First-principles data

ThUAl4 (F-43m, no. 216) was studied in r2SCAN meta-GGA, where its volume that the moments add equals 4.04 % and its magnetic deformation equals 0.77 %.